First-principles data

TiMnSb [Pnma] | BLYP (remark: doubtful) | net magnetic moment μ: 0.68 Bohr magnetons per atom
Mn2As [F-43m], (110) surface, 5.8 Å film | mBEEF (remark: doubtful: the cells may be in different spin or electronic states, so their differences needn't come from the stated change) | net magnetic moment μ: 1.54 Bohr magnetons per atom
Re3Fe3AlGa [Fmmm] | PBEsol | net magnetic moment μ: 0.66 Bohr magnetons per atom
(1 1 0) inverse Heusler Fe$_2$CoAl surface, 9.9 Å film | HSE06 | net magnetic moment μ: 1.73 Bohr magnetons per atom
Fe$_5$Sb$_4$ [I4/m, no. 87] | PBEsol | net magnetic moment μ: 0.83 Bohr magnetons per atom
(0 1 0) FePd$_3$Cu surface [Cmcm, no. 63], 8.9 Å film | vdW-DF-C09 | net magnetic moment μ: 0.84 Bohr magnetons per atom
double perovskite MgLa$_2$IrO$_6$ | r2SCAN | net magnetic moment μ: 0.10 Bohr magnetons per atom
V$_2$Pt$_3$S$_3$Se$_7$ [Cm, no. 8] | r2SCAN+D3(BJ) | net magnetic moment μ: 0.13 Bohr magnetons per atom